Computed values

the gas-phase dissociative ionization e⁻ + Fe(CO)3(CNMe) → Fe(CO)2(CNMe) + CO⁺ + 2 e⁻ (CNMe: methyl isocyanide) was studied in PBE0-D3(BJ)//ωB97X-D3(BJ) (remark: not checked against measurements; the double hybrid and the other functionals disagree; a ground state's spin is unsure), where its 0 K thermochemical threshold energy equals 15.42 eV. Within ωB97M-V//r2SCAN+rVV10, the reaction Y* + HfCl4(g) → [1 Hf in Y's place, with 1 Cl adsorbed]* + YCl3(g) at a top Y atom (originally bonded to 5 O) on bare bixbyite Y2O3(111) (1.94 nm² cell) (remark: not checked against measurements) is found to have an energy change of the conversion reaction of -2.22 eV. A C atom (in C7H12HfNS; bonded to H, 2 C and Hf; one of 5 alike) of the adsorbed product of the step O-Hf(C5H5)(NMe2)2* + H2S → O-Hf(C5H5)(NMe2)(SH)* + HNMe2 (earlier: HfCp(NMe2)3 binds at O-H and loses NMe2 as HNMe2) on silanol-terminated SiO2 (α-cristobalite, (101) face) with 4.9 single ≡Si–OH sites per nm² (coverage 0.61 per nm²) was studied in r2SCAN ΔSCF on r2SCAN+rVV10 geometries (remark: its lab check passed, but had no case like this; the product may have lower forms), where its C 1s core-level binding energy (CLBE, from the surface's pre-adsorption vacuum level, aligned to one measured peak) equals 290.36 eV. Within rev-vdW-DF2//r2SCAN+rVV10, initially bare amorphous InGaZnO4, after adsorbing 1.7 HBr per nm² (1.16 nm² cell) (remark: a rebuilt layer, which a real surface needn't reach; one patch of a glass that a learned potential made) is found to have a ΔV_vac relative to the unmodified surface, referenced to the bulk-like potential in the slab interior of 0.11 eV. LuNiSn (Pnma) (r2SCAN structure, axes b < a < c) was studied in HSE06, where its ballistic conductance per unit area across the (111) plane equals 0.475 ×10¹⁵ S/m². Within rev-vdW-DF2//r2SCAN+rVV10, CF3COOH adsorbed on bare Ru(0001) slab (1.01 nm² cell) (remark: this method missed its lab check on desorption) is found to have an energy of molecular adsorption, with negative values meaning bound of -1.08 eV. The etch step (*Ge)(*GeH)(*Si)SiH + H2O(g) → (*Ge)(*GeH)SiH(OH) + *SiH (H2O breaking the Si-Si back bond) on Si0.5Ge0.5(100)-(2×1), with one H on each dimer atom (at the Si that starts bonded to H at 1.49, Si at 2.36, Ge at 2.40 and Ge at 2.45 Å, whose 2.36 Å bond breaks, 1.22 nm² cell) was studied in RPBE//r2SCAN+rVV10 (remark: not checked against measurements; one random arrangement of the alloy), where its adsorption energy E_ads before reaction (negative = exothermic) equals 0.13 eV, its reaction energy from separated reactants to product equals 0.24 eV and its net energy change from non-interacting reactants to product at the preferred site among those tested equals 0.20 eV. Within LDA, wurtzite-type Al0.67Sc0.33N with zinc substituted on 8.33% and hafnium on 8.33% of the cation sites (stress-free, one quasi-random Al24Sc16Hf4Zn4N48 cell) (remark: the same calculation in r2SCAN+rVV10 missed its lab check) is found to have an ion-clamped dielectric constant perpendicular to c of 5.87 and an electronic contribution-only relative permittivity ε∞,33, 3 ∥ c of 6.34. Within ωB97M-V/SMD//B3LYP-D4, the second transition state in the aqueous cleavage of the Si-C bond of SiF3-CH3 (a cluster model of a low-k organosilicate) by H3PO4 (3 further explicit waters, etchant at 1 mol/L, associative path; at this point: Si-O forms, Si-C breaks and H transfer) is found to have a Wiberg bond index of the Si–C bond to the leaving group of 0.44, an IAO-derived charge of the silicon center of 2.00 e and an intrinsic atomic orbital (IAO) charge of the departing carbon of -0.86 e. Within RPBE on rescaled rev-vdW-DF2 geometries, Pt in place of one Al atom in the top plane of the Al-terminated γ-TiAl(110) surface (indices of the four-atom cell) (remark: the same calculation in rev-vdW-DF2 missed its lab check on pure metals) is found to have a substitutional energy of Pt at the Al site (μ_Pt and μ_Al from the pure solids) of -1.22 eV and an energy of segregation from the corresponding site 5.5 Å deep to this site (negative if favorable) of -0.05 eV. Within HSE06-D3(BJ)//r2SCAN+rVV10, the reaction Si3H8(g) → Si3H7* + H* (dissociative adsorption) at neighbouring atoms of two dimers in one row (bare Si and bare Si) on clean Si(001)-2x1 (2.36 nm² cell) (remark: not checked against measurements) is found to have an E_ads before reaction (negative = bound) of -1.04 eV and a product energy referenced to the separated reactants, at the energetically preferred site found of -2.65 eV. gaseous Y(MeCp)3⁺ (doublet, cation of: tris(methylcyclopentadienyl)yttrium) was studied in ωB97X-D3(BJ), where its minimum center–ligand bond length r(Y–C) equals 2.586 Å, its longest Y–C distance from the central atom to a ligand equals 2.824 Å, its smallest MeCp-Y-MeCp angle equals 117 degrees and its largest MeCp-Y-MeCp angle equals 126 degrees. Within LAK on r2SCAN geometries, an O atom (bonded to 2 Ga and 1 Zn; 2.54 Å from the defect) at interstitial H (charge -1; as a hydroxyl; nearest metals Zn at 2.3 Å, Zn at 2.4 Å, Ga at 2.4 Å, Zn at 2.7 Å and Zn at 2.9 Å) in a-InGaZnO (In:Ga:Zn = 1:3:6) (remark: such values missed their lab check; a learned potential made the glass; metals trap two of the electrons, and in HSE06 such forms are almost never as stable as charge +1) is found to have a ¹⁷O quadrupole coupling constant (C_Q) of 4.37 MHz. Within r2SCAN+rVV10, HfO2 in the antipolar orthorhombic phase, space group Pbca (No. 61) (clamped to the polar phase's (101) plane at -2% biaxial strain, in its own lowest orientation) is found to have a mean Bader charge on Hf atoms of 2.73 e and a mean Bader charge on O atoms of -1.36 e. the third transition state in the aqueous cleavage of the Mo-O bond of MoO2(OH)-OMoO2OH (a cluster model of MoO3) by acetic acid (3 further explicit waters, etchant at 1 mol/L, a path on which the metal first binds the new group; at this point: H transfer) was studied in ωB97M-V/SMD//B3LYP-D4, where its Wiberg bond index of the Mo–O bond to the leaving group equals 0.23, its IAO-derived charge of the molybdenum center equals 1.87 e and its intrinsic atomic orbital (IAO) charge of the departing oxygen equals -0.83 e. P on O's site in α-Al2O3 (R-3c) (charge +1) was studied in r2SCAN (remark: such values missed their lab check), where its O 1s BE(defective) − BE(pristine), initial state only, single atom, 4th highest value of 4 kinds of site at 2.9 Å from the defect centre equals 0.11 eV, its initial-state O 1s core-level binding energy shift relative to pristine bulk for an atom 2.9 Å from the defect center (3rd highest value among 4 inequivalent site types at that distance) equals 0.30 eV, its initial-state ΔEB(O 1s) w.r.t. perfect crystal (one atom at r = 2.9 Å from defect center, 2nd highest value of 4 site types at this r) equals 0.36 eV, its initial-state O 1s core-level binding-energy shift relative to the perfect crystal (single atom 2.9 Å from the defect center, highest value among 4 inequivalent sites at that distance) equals 0.48 eV, its O 1s initial-state CLS (binding-energy scale, perfect-crystal reference) of one atom at a distance of 3.0 Å from the defect centre equals 0.48 eV and its O 1s initial-state CLS (binding-energy scale, perfect-crystal reference) of one atom at a distance of 3.9 Å from the defect centre equals 0.60 eV.